Simulation summary

Q: What does r²SCAN give for an O atom (bonded to 1 In, 1 Ga and 1 Zn; to 2 In, 1 Ga and 1 Zn without the defect; 2.98 Å from the defect) at an O vacancy (charge 0; the missing O was bonded to 1 In, 1 Ga and 2 Zn; nearest metals Zn at 2.1 Å, Ga at 2.2 Å, In at 2.3 Å, Zn at 2.4 Å and Zn at 3.0 Å) in amorphous InGaZnO4 of low density (4.75 g/cm³) (remark: such values missed their lab check; a learned potential made the glass; the sign means little, as η is near 1)?
A: The quadrupole coupling C_Q of ¹⁷O is 3.71 MHz and the field-gradient asymmetry η is 0.91.